Simulation summary

Task: estimate the revPBE result for α-MoB2 (P6/mmm).
Answer: density of states within about 0.4 eV of the Fermi level 0.481 states/eV per atom